Simulation summary

Mg4Pt3 (R-3m, No. 166) by WC -> electronic density of states near the Fermi level (within about 0.2 eV) 0.321 states/eV per atom